First-principles data

When RbSnP [No. 186] is calculated with a thermal average over PBEsol's bands (fitted to HSE06's, with spin-orbit coupling), the holes' conductivity mass on HSE06's bands is 0.422 mₑ. We ran a thermal average over PBEsol's bands (fitted to HSE06's, with spin-orbit coupling) on rock-salt strontium polonide and found that its holes' conductivity mass on HSE06's bands is 0.397 mₑ.